| formula | case | functional | remark | thermodynamically stable charge state with the Fermi level at the Si valence band maximum [e] | defect charge state with the Fermi level at the Si conduction band edge [e] |
|---|---|---|---|---|---|
| O vacancy near the interface of HfO₂/SiO₂ on the Si(110) substrate | in amorphous HfO₂, 4.8 Å from the first SiO₂/HfO₂ interface (interface 2), site coordinated by 3 Hf | HISS | one site in one model; shallow levels aren't counted; a lower structure may be missing | 2 | 1 |